Simulation summary

PBEsol gives Bi substituting for S (site 3 of 4) in RbNbS3 (Cm) (1 in 18) a total spin magnetic moment of the cell of 1 μ_B and a largest local magnetic moment (spin contribution) of 0.302 μ_B. r²SCAN+D3(BJ) gives Si substituting for Zn in ZnMoO4 (P2/c) (1 in 4) (remark: doubtful) a total spin magnetic moment of the cell of 2 μ_B. LDA gives Br replacing S (site 5 of 5) in Cd₄Zn₄S₅Te₃ (P3m1, #156) (sublattice concentration 1/15) (remark: doubtful) a total spin magnetic moment of the cell of 0.079 μ_B and a largest local magnetic moment (spin contribution) of 0.007 μ_B. r²SCAN+D3(BJ) predicts that As replacing Se (site 3 of 3) in In₄Se₃S (P6₃mc, #186) (sublattice concentration 1/18) (remark: doubtful) has a total spin magnetic moment of the cell of 0.125 μ_B and a largest local magnetic moment (spin contribution) of 0.041 μ_B. PBEsol predicts that Ti substituting for Lu (8-fold site) in Lu5Sn3 (P63/mcm) (10% Ti) (remark: doubtful) has a total spin magnetic moment of the cell of 0.950 μ_B and a largest local magnetic moment (spin contribution) of 0.706 μ_B. r²SCAN+D3(BJ)-ATM gives Bi replacing Se in MgCd₂S₂Se (Imm2, #44) (sublattice concentration 1/5) a total spin magnetic moment of the cell of 1 μ_B and a largest local magnetic moment (spin contribution) of 0.289 μ_B. LDA+U gives a neutral missing vanadium atom in a sheet of MgV₂O₂F₈ (26-atom supercell) a total spin magnetic moment of the cell of 1 μ_B and a largest local magnetic moment (spin contribution) of 0.309 μ_B. PBEsol gives a neutral native Cl interstitial in Rb₂NaIrCl₆ (I4/m, #87) (30-atom supercell) a total spin magnetic moment of the cell of 0.994 μ_B and a largest local magnetic moment (spin contribution) of 0.169 μ_B.